r2SCAN+rVV10 run on a-Ta0.74Mg0.19Al0.07O2.15 (remark: a learned potential made the glass; this method failed its lab check; its conductivities tend to be low) finished: 600 K thermal conductivity by the Allen-Feldman (AF) method = 0.865 W/m·K